crystal & space group & case & theory & remark & result \\
\hline
trigonal PtNiAl$_3$(11-20) & P3m1 & 4.2 Å thick film & MACE-MPA-0 (machine-learned potential) & - & surface energy γ 1.38 J/m² \\
SnTiSe$_4$ & - & ultrathin sheet & DFT (PBEsol) & - & workfunction 5.75 eV \\
monoclinic Sn$_4$S$_7$Se & Pm & Sb$_{\mathrm{Sn}}$ defect (site 4 of 4), on 1 of 8 sublattice sites & PBE+D3(BJ) & doubtful: the moment doesn't fit the electron count, so bands are partly filled on this k-mesh & calculated energy separation between the highest filled and lowest empty states 0.000 eV \\
fluorite-type AuIn$_2$(111) & - & 15.5 Å thick film & DFT-LDA & doubtful: it includes the strain energy of another functional's geometry & surface energy γ 0.73 J/m² \\